According to r2SCAN ΔSCF, an O atom (neighbours Ga at 1.81 Å (which has 4 O), In at 2.05 Å (6 O), In at 2.08 Å (6 O); 3.52 Å from the defect) at an O vacancy (charge +2; the missing O was bonded to 2 In and 1 Ga; nearest metals Ga at 1.9 Å, In at 2.5 Å, In at 2.8 Å, In at 3.2 Å and In at 3.6 Å) in amorphous indium gallium oxide with an atomic In:Ga ratio of 2:1 (remark: not checked against measurements; a learned potential made the glass; includes a lasting rearrangement of the glass; without the cell's charged background, about 0.2 eV higher per unit of positive charge) has a core-level O 1s binding-energy shift (relative to its element's mean in the defect-free film) of -0.30 eV. At the PW6B95-D3(BJ) on a saddle from the learned potential OrbMol-v2 level, the gas-phase silylation NbCp(CO)4 + SiH4 → Nb(SiH3)(CO)4 + CpH (remark: not checked against measurements; DFT didn't confirm this saddle) shows a transition-state electronic energy relative to the separated reactants (singlet path) of 292.4 kJ/mol. At the HSE06-D3(BJ) level, the band of the bend of OH bonded to Si (one mode per cell) at the reacting site before the step O-H* + SiMe3(NMe2) → O-SiMe3* + HNMe2 on α-quartz SiO₂(101̄0) surface with 7.6 vicinal silanols/nm² (in-plane cell area of 1.3 nm²) (remark: such values missed their lab check in r2SCAN+rVV10) shows a harmonic wavenumber of 1009 cm-1. At the RPBE//rev-vdW-DF2 level, chd adsorbed on Rh(111) precovered with 1.9 acac per nm² (1.57 nm² cell, acac: acetylacetonate, chd: 1,3-cyclohexadiene) (remark: the same calculation in rev-vdW-DF2 missed its lab check on clean surfaces; the clean surface's cell may differ in width) shows a change in adsorption energy from the clean surface (positive if weaker) of 0.67 eV. At the r²SCAN level, Au at the Σ7 (321)[-111] symmetric tilt grain boundary in bcc Mo (most stable site, one solute atom per 0.93 nm²) shows a shortest Au-Mo distance from the solute of 2.60 Å, a Bader charge of the Au solute of -1.26 e and a Voronoi volume of the Au solute of 16.1 Å³. At the binary-encounter-Bethe (BEB) theory on G0W0 levels//ωB97X-D3(BJ) level, gaseous Co(SiH3)(CO)2 (name: dicarbonyl(silyl)cobalt) (remark: not checked against measurements; a ground state's spin is unsure) shows an electron-impact ionization rate coefficient (Maxwellian electrons, kT = 2 eV) of 6e-16 m³/s, an electron-impact ionization rate coefficient (Maxwellian electrons, kT = 3 eV) of 3.9e-15 m³/s, an electron-impact ionization rate coefficient (Maxwellian electrons, kT = 5 eV) of 2.1e-14 m³/s and an electron-impact ionization rate coefficient (Maxwellian electrons, kT = 10 eV) of 1e-13 m³/s. According to r²SCAN, a nearest-neighbor Sn_Si–Te_Si pair in diamond cubic Si in Fd3̄m, cubic (total spin moment of 0 μB in the +2 charge state and 1 μB in the +1 charge state) (remark: depends on the cell's size; such values missed their lab check) has an emission width at 0 K (electron capture at charge +2) of 0.05 eV and an emission width at 0 K (hole capture at charge +1) of 0.06 eV. According to HSE06, substitutional Si on the Ga site in freestanding GaTe monolayer (remark: such values missed their lab check) has a transition level above valence band (+1/0) of 1.64 eV, a transition level below conduction band (+1/0) of 0.53 eV, a transition level relative to the vacuum level (+1/0) of -4.09 eV, a transition level above valence band (0/-1) of 1.96 eV, a transition level below conduction band (0/-1) of 0.21 eV and a transition level relative to the vacuum level (0/-1) of -3.77 eV. At the transition-state theory on PBEsol level, a single Fe adatom at a close-packed step of V(110) (remark: the same calculation in r2SCAN+rVV10 missed its lab check on barriers; the adatom is metastable, as it's lower once it enters or rearranges the surface; functionals disagree on its spin; the prefactor is assumed, and may be tenfold off) shows a rate per path of descending the step by exchange (25 °C) of 3.9e+09 s⁻¹, a rate per path of descending the step by exchange (100 °C) of 1.5e+10 s⁻¹, a rate per path of descending the step by exchange (250 °C) of 7.2e+10 s⁻¹ and a rate per path of descending the step by exchange (400 °C) of 1.7e+11 s⁻¹. According to HSE06, Na on Ga's site in beta-Ga2O3 in C2/m (on the Ga site with 6 O neighbours at a mean 2.00 Å, net spin 2 μB at charge +2 and 1 μB at charge +1) (remark: from an extrapolated curve; such barriers missed their lab check, and real ones can be far lower) has a classical capture barrier from the configuration-coordinate curves (electron capture at charge +2) of 1.81 eV. According to HSE06, the Ru_Al defect in wurtzite AlN in P6₃mc, hexagonal (charge 0, spin 1/2, about C1 symmetry, nucleus: Al with 4 N at 1.88 to 1.89 Å, 3.15 Å from the atom with the most spin) (remark: the isotropic part lacks core polarization) has a principal ²⁷Al hyperfine value (smallest in size) of 14.4 MHz, a principal ²⁷Al hyperfine value (middle in size) of 14.9 MHz and a principal ²⁷Al hyperfine value (largest in size) of 17.6 MHz. According to r²SCAN, a Zn atom (bonded to 4 O; 2.13 Å from the defect) at an O vacancy (charge +2; the missing O was bonded to 1 In and 3 Zn; nearest metals Zn at 2.1 Å, Zn at 2.1 Å, In at 2.5 Å, Zn at 2.8 Å and In at 3.3 Å) in amorphous indium zinc oxide with an atomic In:Zn ratio of 1:3 (remark: such values missed their lab check; a learned potential made the glass) has a quadrupole coupling C_Q of ⁶⁷Zn of -19.8 MHz and a field-gradient asymmetry η of 0.75. According to r2SCAN-D4//ωB97X-D3(BJ), the product-side complex along the gas-phase abstraction path from ReCl₅ + CH₃ to ReCl₄ + CH₃Cl (multiplicity = 4) (remark: not checked against measurements; strong spin-orbit coupling is left out) has an enthalpy at 298 K relative to the separated reactants of -114.0 kJ/mol. According to DD-r2SCAN, a nearest-neighbor Li_Ga–Zn_Ga pair in hexagonal GaN (total spin moment of 1 μB in the -2 charge state and 0 μB in the -3 charge state) (remark: the pair isn't bound at some charges; such values missed their lab check) has an emission width at 0 K (electron capture at charge -2) of 0.46 eV and an emission width at 0 K (hole capture at charge -3) of 0.40 eV. At the HSE06 on r2SCAN geometries level, an O atom (bonded to 2 In, 1 Ga and 1 Zn; 3.06 Å from the defect) at an O vacancy with one H 2.2 Å away (charge -1; as H on metal; the missing O was bonded to 3 In and 1 Ga; the metals nearest to the vacant site are Ga at 1.6 Å, In at 2.2 Å, In at 2.5 Å, In at 2.5 Å and Ga at 3.4 Å) in non-crystalline In–Ga–Zn oxide with [In]:[Ga]:[Zn] = 2:1:2 (remark: such values missed their lab check; a learned potential made the glass; it may ionize in a larger cell; metals trap two of the electrons, and in HSE06 such forms are almost never as stable as charge +1) shows a quadrupole coupling C_Q of ¹⁷O of 2.90 MHz. According to rev-vdW-DF2, an ordered monolayer of the phosphonic acid C11H26NO3P (R-PO(OH)2 → RPO3H* + ½ H2, R = 11-aminoundecyl) on bare Cu(100) (5.26 molecules per nm², 2 per cell) (remark: a proton has passed between the heads, so the equation gives their average form) has a number of gauche bonds in the tails of 0 per cell, a mean number of bonds to the surface of 2.5 per molecule and a mean bond length from the molecule's O to the surface's Cu of 2.03 Å.